Simulation summary

According to optB88-vdW//rev-vdW-DF2, the (001) surface of RhSi in Pnma (outer planes as cut: Rh/Rh/Si/Si at depths of 0.0/0.6/1.5/2.3 Å, axes: 5.6 × 3.1 × 6.4 Å) (remark: not checked against measurements) has a work function of 4.67 eV.

According to rev-vdW-DF2, the (211) surface of WSi2 in I4/mmm (outer planes as cut: W/Si/Si/W at depths of 0.0/0.5/0.9/1.4 Å, axes: 3.2 × 3.2 × 7.9 Å) (remark: not checked against measurements) has a work function of 4.10 eV. As measured, WSi2 (I4/mmm) has a work function of 4.7 eV (300 K).

According to r2SCAN+rVV10 on rescaled PBEsol geometries, the (111) surface of CoSi2 (fluorite structure, unreconstructed, terrace ending in a whole Si-Co-Si layer) (remark: not checked against measurements) has a work function of 5.29 eV.

At the rev-vdW-DF2 level, the (10-10) surface of Ni2Al3 in P-3m1 (outer planes as cut: AlNi/AlNi/Al/AlNi at depths of 0.0/1.2/2.3/3.5 Å, axes: 4.0 × 4.0 × 4.9 Å) (remark: not checked against measurements) shows a work function of 4.53 eV.

According to PBEsol, Ru(0001) with one in four surface atoms substituted by Mo (remark: the added element's arrangement is assumed) has a work function of 5.12 eV.

According to r2SCAN+rVV10//rev-vdW-DF2, the (210) surface of HfSi in Pnma (outer planes as cut: Si2/Si2/Hf2/Hf2 at depths of 0.0/1.7/1.9/2.4 Å, axes: 6.9 × 3.8 × 5.2 Å) (remark: not checked against measurements) has a work function of 5.09 eV.

According to LDA on rescaled PBEsol geometries, the (223) surface of Rh in #225 (unreconstructed, vicinal to (111)) (remark: not checked against measurements) has a work function of 5.36 eV. When Rh (fcc, Fm-3m) is measured, the work function is 4.98 eV (298 K).

At the r2SCAN+rVV10//rev-vdW-DF2 level, the (103) surface of NbAl3 in #139 (outer planes as cut: Al/Al/Nb/Al at depths of 0.0/0.6/1.2/1.7 Å, axes: 3.8 × 3.8 × 8.6 Å) (remark: not checked against measurements) shows a work function of 4.48 eV.

According to PBEsol, the (650) surface of Ag in Fm-3m (unreconstructed, vicinal to (110)) (remark: not checked against measurements) has a work function of 4.25 eV. In experiments on Ag (Fm-3m), the work function is 4.7 eV (clean surface).

According to RPBE//rev-vdW-DF2, the (101) surface of Al3Ta in #139 (outer planes as cut: Al/Ta/Al/Al at depths of 0.0/0.9/1.8/2.6 Å, axes: 3.8 × 3.8 × 8.6 Å) (remark: not checked against measurements) has a work function of 4.37 eV. In experiments on Al3Ta (phase not stated), the work function is 3 eV (1500 K, approximate).

At the r2SCAN+rVV10 level, Mo(110) with one in four surface atoms substituted by Ni (remark: the program warned about an electronic state; the added element's arrangement is assumed) shows a work function of 4.52 eV.

According to r2SCAN+rVV10 on rescaled PBEsol geometries, the (4 3 -1) free surface of MoSi2 (C11b structure, unreconstructed, vicinal to (110), third lowest-energy edge termination in PBEsol at midway chemical potentials, whose least coordinated atom is Mo with 5 neighbours, with 1 fewer Si atom per period than the crystal and its terraces would have) (remark: not checked against measurements) has a work function of 3.91 eV.

At the optB88-vdW//rev-vdW-DF2 level, the (201) surface of CoSi in #198 (outer planes as cut: Co/Co/Co/Si at depths of 0.0/0.4/0.6/0.8 Å) (remark: not checked against measurements) shows a work function of 4.61 eV. In experiments on CoSi (P213), the work function is 4.87 eV (polycrystal).

According to LDA on rescaled PBEsol geometries, the (3 3 -1) free surface of Cu in #225 (unreconstructed, vicinal to (110)) (remark: not checked against measurements) has a work function of 4.84 eV.

According to rev-vdW-DF2, the (11-22) surface of VSi2 in #180 (outer planes as cut: VSi2/Si/VSi/VSi2 at depths of 0.0/1.2/1.3/1.6 Å) (remark: not checked against measurements) has a work function of 4.62 eV. Measurements on VSi2 (P6222) find a work function of 3.2 eV (298 K).

According to rev-vdW-DF2, the (111) surface of Mo3Al in #223 (outer planes as cut: Mo3/Al/Mo3/Al at depths of 0.0/0.7/1.4/2.1 Å) (remark: not checked against measurements) has a work function of 4.28 eV.